Task: estimate the harmonic transition-state theory on optB88-vdW//rev-vdW-DF2 result for AlH3–N(CH3)3 bond cleavage in adsorbed AlH3(N(CH3)3) on Rh(111) precovered by 9.9 F/nm², giving AlH3* + N(CH3)3* (1.01 nm² cell) (remark: the same calculation in rev-vdW-DF2 missed its lab check on clean surfaces' barriers; any barrier to entering the layer is left out; may be too fast, as any rise to the separated fragments isn't counted).
Answer: log₁₀ of the reaction probability per gas-surface collision at 300 °C, without blocking by the layer 0.0

Q: What does ωB97M-V/SMD//B3LYP-D4 give for aqueous-phase Si–N bond breaking by H3PO4 in silicon nitride modeled by the SiF3-N(SiH3)2 cluster (6 further explicit waters, etchant at 1 mol/L, associative path) (remark: this method missed its lab check; the change with temperature is unreliable; ωB97M-V's Si-N barriers are far below those from measured etch rates)?
A: The ΔG‡(80 °C, largest rise from reactants or any earlier minimum) is 48.7 kJ mol⁻¹, the log10 of the Eyring rate constant per bond (s⁻¹) at 80 °C and 1 M etchant is 5.7, the ΔG‡(160 °C, largest rise from reactants or any earlier minimum) is 66.0 kJ mol⁻¹ and the log10 of the Eyring rate constant per bond (s⁻¹) at 160 °C and 1 M etchant is 5.0.

Q: What does DD-RSH-CAM give for the point defect Pd(Al) in ordered In0.75Al0.25As in #215 (an ordered alloy)?
A: The distance between Pd and its nearest neighbor As in the -2 charge state is 2.46 angstrom and the Δr(Pd) from the lattice site, q = -2 is 0.02 angstrom.

Q: What does DFT (r2SCAN) give for N migration by the interstitial mechanism in Ti2AlC in P63/mmc (at the highest saddle for diffusion in three dimensions, N next to 1 C, host C displaced off the lattice sites) (remark: rough, from a coarse k-mesh)?
A: The relaxation volume is 5.4 Å³.